Simulation summary

tetragonal iridium dioxide (P4_2/mnm), Mg_i diffusion / optB86b-vdW on r2SCAN geometries (remark: not checked against measurements; a structure wasn't relaxed in its final electronic state; too small to resolve in some methods) / energy barrier for migration parallel to [001]: 0.05 eV / migration barrier in all three dimensions: 2.02 eV
a Ga vacancy near the interface of Al2O3 on GaN(0001), 3.4 Å into the GaN from interface 1, the Ga face, (0001), of GaN against Al2O3 / HSE06 (remark: one site in one model; a metastable level; the defect moves or rebonds away from this site; includes a wider rearrangement of the stack; this method missed its lab check) / thermodynamic charge-state transition energy (+2/+1) from the valence band top of GaN: 3.05 eV / thermodynamic charge-state transition energy (+1/0) from the valence band top of GaN: 1.39 eV
OH⁻-mediated Si–N bond breaking in the SiF3-N(SiH3)2 cluster model of silicon nitride in water, associative attack at 1 molar etchant, with 2 more water molecules included explicitly / LC-ωPBE-D3(BJ)/SMD//B3LYP-D4 (remark: this method missed its lab check; no saddle was found, so a constrained structure stands in for it; in ωB97M-V/SMD it lies below a neighboring minimum, so is no barrier from that side) / relative Gibbs energy of TS1 (Si-O bond forming and H transfer, 25 °C, separated reactants taken as zero): 35.5 kJ/mol
ligand detachment step Mo(CH3C(O)CHC(CH2)O)(CH3COCHCOCH3)* → Mo(CH3COCHCOCH3)* + CH3C(O)CHC(CH2)O* on Mo(111), acac: acetylacetonate / harmonic transition-state theory on RPBE//rev-vdW-DF2 (remark: close to its periodic image, so may depend on the cell's size; the barrier may be far too high, as the path may not begin at the reactant's lowest pose) / lg(k_fwd/s⁻¹) at 200 °C: 7.0 / lg(k_fwd/s⁻¹) at 300 °C: 8.1 / lg(k_fwd/s⁻¹) at 400 °C: 8.9 / log10 of the backward rate constant in site⁻¹ s⁻¹ at 300 °C and unit coverages: 5.6
2H-aluminium nitride, Zr–vacancy defect pair (Zr_Al–v_N), charge +1, spin 1/2, about Cs symmetry, nucleus: Al with 4 N at 1.87 to 1.89 Å, 3.18 Å from the atom with the most spin, mean of 2 alike / HSE06 (remark: the isotropic part lacks core polarization) / smallest-magnitude principal component of A(²⁷Al): 5.00 MHz / intermediate-magnitude principal value of the ²⁷Al hyperfine tensor: 5.54 MHz / largest-magnitude principal component of A(²⁷Al): 7.20 MHz
cubic Y2O3 (Ia-3), Ti on Y's site, charge +2, spin 1/2, on the Y site with 6 O at a mean 2.28 Å, about C1 symmetry, nucleus: O with 3 Y at 2.25 to 2.36 Å, with the most spin / HSE06 / ¹⁷O isotropic hyperfine coupling constant: -41.3 MHz / ¹⁷O anisotropic HFCC A_aniso (A∥ = A_iso + 2A_aniso): -121 MHz / ¹⁷O quadrupole coupling constant: -14.8 MHz / EFG asymmetry (Vxx − Vyy)/Vzz: 0.06 / spin-up minus spin-down electron count in the atom's Voronoi cell: 0.819 electrons / site-projected net spin of s character (PAW sphere): 0.011 electrons
Ti_i in amorphous Si3N4, net charge 0, mean of the cells / DD-PBE0 on r2SCAN geometries (remark: not checked against measurements; a learned potential made the glass; the guest binds to a flaw of the glass in some cells; a lower path may be missing; charge or spin leaves the guest in some cells) / migration energy barrier to a distance of 10 Å, referenced to the lowest site: 4.12 eV
(CH3)2NNH2* → CH3N(CH2)NH2* + H*, Ru(0001), 3.1 Me-amd nm⁻² precoverage, 1.59 nm² cell, Me-amd: N,N'-dimethylacetamidinate / harmonic transition-state theory on RPBE//rev-vdW-DF2 (remark: may be too fast, as any rise to the separated fragments isn't counted; the reactant is unbound in this method, so this means little) / lg(k_fwd/s⁻¹) at 200 °C: 5.7 / lg(k_fwd/s⁻¹) at 300 °C: 6.9 / lg(k_fwd/s⁻¹) at 400 °C: 7.7
orthorhombic dinickel silicide (Pnma), Br_i diffusion, parallel to [001], the direction of highest diffusivity, in Br2 gas at 1 bar, treated as a dilute solid solution with no compound phases, at equilibrium Br replaces one Si and pushes it off its site / RPBE + harmonic transition-state theory on rescaled r2SCAN geometries and vibrations (remark: not checked against measurements; the whole cell distorts with the interstitial, so it may depend much on the cell's size; the small cell strains the interstitial, raising its energy; the small cell strains the saddle, raising its energy; the whole cell distorts at a saddle, so it may depend much on the cell's size; one saddle of the network is mostly a move of host atoms, with an assumed prefactor; an unconverged hop may be higher; a lower path may have been missed) / log₁₀[Φ/(atoms m⁻¹ s⁻¹)] at 100 °C: -89.5 / log₁₀[Φ/(atoms m⁻¹ s⁻¹)] at 400 °C: -41.9 / log₁₀[Φ/(atoms m⁻¹ s⁻¹)] at 800 °C: -19.8
Ti(CH3)Cl3 adsorbed on Al-terminated Al3Ti(110) / optB88-vdW//rev-vdW-DF2 (remark: the same calculation in rev-vdW-DF2 missed its lab check on binding energies) / harmonic free energy of adsorption at 10 Pa and 200 °C: -0.77 eV / harmonic free energy of adsorption at 10 Pa and 300 °C: -0.48 eV / harmonic free energy of adsorption at 10 Pa and 400 °C: -0.19 eV
reaction Co(iPr-dad)2* → Co(CH3CH(CH3)NCHCNCH(CH3)CH3)(iPr-dad)* + H* on Co/Si-terminated CoSi(100) precovered with 20.5 Co per nm², 1.56 nm² cell, iPr-dad: 1,4-diisopropyl-1,4-diazabutadiene / harmonic transition-state theory on optB88-vdW//rev-vdW-DF2 (remark: the same calculation in rev-vdW-DF2 missed its lab check on clean surfaces' barriers; the surface itself rearranges; DFT didn't follow the whole path; may be too fast, as any rise to the separated fragments isn't counted) / lg(k_fwd/s⁻¹) at 200 °C: 6.9 / lg(k_fwd/s⁻¹) at 300 °C: 8.0 / lg(k_fwd/s⁻¹) at 400 °C: 8.7
ferroelectric orthorhombic hafnium dioxide, Sr–H defect pair (Sr_Hf–H_i), charge 0, spin 1/2, about C1 symmetry, nucleus: Sr with 7 O at 2.32 to 2.49 Å and 1 H at 2.41 Å, part of the defect, 2.32 Å from the atom with the most spin / HSE06 (remark: this charge is never the stable one; the electron may be partly the host's own) / CQ(⁸⁷Sr): -71.6 MHz / EFG asymmetry (Vxx − Vyy)/Vzz: 0.26 / spin-up minus spin-down electron count in the atom's Voronoi cell: 0.023 electrons / site-projected net spin of s character (PAW sphere): 0.008 electrons / site-projected net spin of p character (PAW sphere): 0.013 electrons / d-orbital spin population in the atom's PAW sphere: 0.015 electrons
N(CH3)2 adsorbed on Al-terminated Ni2Al3(10-11) / rev-vdW-DF2 / net adsorbate charge (Bader partitioning of the electron density): -0.90 e / ΔΦ_ads at an area of 1.21 nm² per adsorbate: -0.39 eV / highest harmonic vibrational frequency of the adsorbate: 2959 cm-1
the reaction Rh(C2H4)2(acac)* → Rh(CH3C(O)CHC(CH2)O)(C2H4)2* + H* on Rh(100), acac: acetylacetonate / rev-vdW-DF2 (remark: this method puts whole depositions too far uphill) / reaction energy with each species adsorbed separately: -0.50 eV
single Sn adatom on H-terminated Si(111) (one H per surface Si atom) / transition-state theory on r2SCAN+rVV10 (remark: this method missed its lab check on barriers; the search for paths was incomplete; a lower route may have been missed; it has partly or wholly broken a bond of the surface; assumes that the spin changes freely along the path) / adatom hop rate per path along the easy diffusion direction at 25 °C: 0.012 s⁻¹ / adatom hop rate per path along the easy diffusion direction at 100 °C: 11 s⁻¹ / adatom hop rate per path along the easy diffusion direction at 250 °C: 24000 s⁻¹ / adatom hop rate per path along the easy diffusion direction at 400 °C: 1.8e+06 s⁻¹
rutile TiO2 (P42/mnm), Hg on Ti's site, net spin 1 μB at charge -1 and 0 μB at charge -2 / DD-r2SCAN (remark: one charge is never the lowest (negative U); depends on the cell's size) / mass-weighted displacement ΔQ between charge states -1 and -2: 2.43 amu^½ Å / largest single-atom relaxation between charge states -1 and -2: 0.16 Å